First-principles data

We ran r2SCAN with HSE06 band edges on a B substitutional on O in o-HfO2 [Pca21] (on the 4a site with 3 Hf + 1 O neighbours at a mean 2.21 Å) (remark: the host's gap may be too narrow) and found that its (3+/2+) charge transition level above the VBM is 3.62 eV, its (3+/2+) charge transition level below the CBM is 2.46 eV, its (0/-) charge transition level above the VBM is 4.19 eV, its (0/-) charge transition level below the CBM is 1.89 eV, its (-/3-) charge transition level above the VBM is 4.47 eV and its (-/3-) charge transition level below the CBM is 1.61 eV.
When the gas-phase dissociative ionization e⁻ + SiH3(iPr) → SiH3⁺ + iPr + 2 e⁻ is calculated with B2GP-PLYP-D3(BJ)//ωB97X-D3(BJ) (remark: not checked against measurements), the thermochemical threshold at 0 K is 11.37 eV.
We ran PBEsol on an SnS-type monolayer of SnSe (in a form with no polar shift, on its own relaxed lattice) (remark: not checked against measurements; it has no polar well) and found that its total-energy difference E − E(polar) is 0.00 meV per 4-atom cell.
We ran HSE06 on r2SCAN geometries on an O atom (bonded to 2 In and 2 Zn; 2.82 Å from the defect) at an O vacancy holding one H (charge +1; as H on metal; the missing O was bonded to 1 In and 3 Zn; nearest metals Zn at 1.9 Å, Zn at 1.9 Å, Zn at 2.5 Å, In at 2.7 Å and In at 3.3 Å) in amorphous In-Zn-O with In:Zn = 1:3 (remark: such values missed their lab check; a learned potential made the glass; the structure isn't a minimum in HSE06) and found that its oxygen-17 quadrupolar coupling C_Q is 3.42 MHz.
We ran rev-vdW-DF2 on the reaction 1/2 [RuCl2(CO)3]2(g) + HCOOH(g) → Ru(s) + CO2(g) + 3 CO(g) + 2 HCl(g) (remark: this method missed its lab check, putting depositions too far uphill) and found that its ΔEel for the reaction is 3.18 eV, its Gibbs free energy of reaction at 200 °C and 1 bar partial pressure of each gas is -0.22 eV, its Gibbs free energy of reaction at 300 °C and 1 bar partial pressure of each gas is -0.84 eV and its Gibbs free energy of reaction at 400 °C and 1 bar partial pressure of each gas is -1.46 eV.
When the gas-phase dissociative electron attachment e⁻ + MgH(OiPr) → Mg(OiPr)⁻ + H is calculated with CCSD(T)//ωB97X-D3(BJ) (remark: not checked against measurements), the thermochemical threshold at 0 K is 1.70 eV.
We ran ωB97M-V/SMD//B3LYP-D4 with 12 explicit outer waters plus a DLPNO-CCSD(T) correction found without them on the ionization of [Ta(C2H3O2)(OH)4(H2O)] in water to its conjugate base [Ta(C2H3O2)(OH)5]⁻ and H⁺ (ligand, in any protonation state: acetate) (remark: the same calculation in ωB97M-V/SMD missed its lab check; the method's mean absolute error on like measurements is 1.9 log units) and found that its acid dissociation constant (pKa) at 25 °C is 3.8.
We ran RPBE//r2SCAN+rVV10 on trichloro(cyclopentadienyl)hafnium adsorbed on TiN(111) + 1 ML O (next-layer N sites) + 1/3 ML H (on O) (0.93 nm² cell) (remark: not checked against measurements) and found that its molecular E_ads, negative for exothermic adsorption is 0.07 eV.
When S absorbed interstitially just beneath the IrAl(110) surface with Al/Ir termination (2.0 S atoms/nm², most stable site 2.15 to 4.3 Å deep) is calculated with rev-vdW-DF2 (remark: a whole plane shifted sideways, so it may depend on the slab's size), the maximum displacement of the host atoms is 0.69 Å and the elastic strain energy stored in the host lattice is 4.45 eV.
When the reaction HCOOH* → CHOH* + O* on Rh(111) precovered with 6.0 Cl per nm² (1.01 nm² cell) is calculated with harmonic transition-state theory on r2SCAN+rVV10//rev-vdW-DF2 (remark: the same calculation in rev-vdW-DF2 missed its lab check on clean surfaces' barriers; the slab's lower magnetic state isn't used), the log10 kf(200 °C) in s⁻¹ is -5.7, the log10 kf(300 °C) in s⁻¹ is -2.6, the log10 kf(400 °C) in s⁻¹ is -0.5, the log₁₀(k_−1/s⁻¹), reverse step, per site with θ = 1 for each reacting adsorbate, T = 300 °C is 4.9 and the log10(reaction probability per collision from the gas) at 300 °C, site blocking by the layer ignored is -11.7.
When the gas-phase dissociation ZrEtCl2⁺ → ZrEtCl + Cl⁺ is calculated with ωB97M-V//ωB97X-D3(BJ) (remark: not checked against measurements; a ground state's spin is unsure), the energy change on dissociation at 0 K is 11.60 eV.
We ran r2SCAN-D4//ωB97X-D3(BJ) on the gas-phase dissociative electron attachment e⁻ + C2F3Cl → CFClCF⁻ + F (parent molecule: chlorotrifluoroethylene) (remark: not checked against measurements) and found that its thermochemical threshold at 0 K is 2.99 eV.
When substitutional Bi at the Σ5(210)[001] symmetric tilt grain boundary in fcc Cu (one Bi atom per 0.14 nm² of boundary, pulled along its normal at 0 K with the lateral lattice held, 30-site bicrystal 3.6 Å across at its narrowest with boundaries 12 Å apart, strain counted from the clean bicrystal's length, tension positive) is calculated with RPBE, the normal stress at 0% strain is -11.8 GPa, the normal stress at 3% strain is -6.2 GPa, the normal stress at 6% strain is -1.6 GPa, the normal stress at 9% strain is 1.8 GPa, the normal stress at 12% strain is 4.3 GPa and the normal stress at 15% strain is 6.2 GPa.
When beta-SrSi2 [I41/amd] (r2SCAN structure) is calculated with r2SCAN + spin-orbit coupling, the a-axis ρ₀λ figure of merit in the constant-mean-free-path approximation is 21.1 ×10⁻¹⁶ Ω m², the ρ₀λ product along c (constant mean free path approximation) is 36.1 ×10⁻¹⁶ Ω m² and the resistivity-mean free path product ρλ in the constant-λ approximation (from the orientationally averaged conductivity) is 24.5 ×10⁻¹⁶ Ω m².
We ran ωB97M-V//r2SCAN+rVV10 on AlMe2Cl adsorbed on hydroxylated α-Al2O3(1-102), with 4.1 terminal OH and 4.1 bridging OH per nm² (coverage 0.82 per nm², intact) (remark: not checked against measurements) and found that its E(adsorbate/surface) − E(surface) − ½E([AlMe2Cl]2) is -1.75 eV.
We ran r2SCAN+rVV10 on the etch step (*O)2Si(OH)2 + HCl(g) + H2O(g) → (*O)2SiCl(OH) + H2O(g) + H2O(g) (HCl replacing OH, with H2O as the proton's relay) on α-quartz SiO2(0001) with 9.7 geminal silanols per nm² (1.44 nm² cell) (remark: the saddle covers only a later part of the step) and found that its interatomic Si-Cl distance in the activated complex (bond made by the reaction) is 2.11 Å, its O-H distance at the transition state (a bond that the reaction forms, shorter of two) is 0.96 Å, its O-H distance at the transition state (a bond that the reaction forms, longer of two) is 0.99 Å, its Cl-H separation at the saddle point (bond broken in the reaction) is 5.01 Å, its O-H separation at the saddle point (bond broken in the reaction) is 1.72 Å and its Si-O separation at the saddle point (bond broken in the reaction) is 2.18 Å.
We ran PBEsol ΔSCF on HSE06 geometries on an O atom (bonded to 1 Al at 1.76 Å, 1 Ga at 1.99 Å and 1 In at 2.26 Å; 2.7 Å from the defect's centre; 0.6 Å into the amorphous In3GaZn2O8 from the interface) at an O vacancy (charge 0; 2.8 Å into the amorphous In3GaZn2O8 from the interface) in a stack of amorphous Al2O3/amorphous In3GaZn2O8 heterostructure (remark: atoms' shifts narrowly missed their lab check; one small model of the interface; includes a wider rearrangement of the stack) and found that its screening contribution to the O 1s binding-energy shift with respect to the average inside the a-In3GaZn2O8 without the defect is 0.39 eV.
We ran ωB97M-V//r2SCAN+rVV10 on the reaction N-H* + Ru(EtCp)2 → N-Ru(EtCp)* + EtCpH (first ligand exchange) on β-Si3N4(0001) with 6.0 NH2 and 6.0 NH per nm² (1.50 nm² cell) (remark: r2SCAN+rVV10 missed its lab check on barriers) and found that its activation energy from the adsorbed state is 3.40 eV, its apparent barrier referenced to separated reactants is 2.61 eV, its reverse reaction barrier relative to the adsorbed product state is 0.84 eV and its effective energy barrier including the desorption step (largest climb from any state to any later state) is 3.40 eV.
We ran B3LYP-D4/C-PCM with no outer waters on the C6H14NO4⁺ cation in water (singlet, protonated at alcohol O ×2, amine N and carboxyl O; ligand, in any protonation state: bicinate) and found that its max. harmonic vib. freq. is 3778 cm^-1.
When the dissociation of adsorbed CH3CO into adsorbed CH3C and O on the Co/Si-terminated CoSi2(110) surface is calculated with rev-vdW-DF2 (remark: not checked against measurements), the reaction energy with each species adsorbed separately is -1.15 eV.
We ran PBE0-D3(BJ)//ωB97X-D3(BJ) on gaseous WCpH (name: (cyclopentadienyl)hydridotungsten) (remark: the singlet is spin-contaminated, so the true gap is probably about twice this) and found that its E(singlet) − E(triplet) is 0.13 eV.
We ran ωB97X-D3(BJ) on the entrance-channel complex of the gas-phase RhCl3 + HCl → RhHCl4 oxidative addition (singlet) (remark: a ground state's spin is unsure) and found that its relative entropy at 298 K and 1 bar (vs. separated reactants) is -122.9 J/(mol K).
We ran r2SCAN on polar orthorhombic (Pca21) Hf0.5Zr0.5O2 with In on 3.12% of the cation sites and Ta on 3.12% of the cation sites (stress-free, one quasi-random Hf15Zr15InTaO64 cell) (remark: not checked against measurements) and found that its calculated bandgap (counting any defect levels) is 4.21 eV.
When aqueous [Mn(NH3)2(H2O)4]³⁺ (octahedral, quintet) is calculated with ωB97M-V/SMD//B3LYP-D4 with 12 explicit outer waters, the total outer-water charge (IAO) is 0.68 e.